Computed values

rhombohedral Co2Te3 (R-3c) / r²SCAN + spin-orbit coupling / magnetic anisotropy constant K 0.85 MJ/m³ / MCA energy 0.28 meV per magnetic atom / magnetic anisotropy field HK 9.8 T / magnetic hardness parameter 4.73 / BH_max limit 9 kJ/m³